Computed values

We ran r2SCAN+rVV10 on CF (space group P6₃mc) and found that its mean electron mass is 0.53 m_e.